First-principles data

DFT-LDA run on intermetallic MgWRh6 [P4/mmm], point defect Al(Mg), 1 in every 4 substituted finished: density of states within about 0.4 eV of the Fermi level = 0.840 states/eV per atom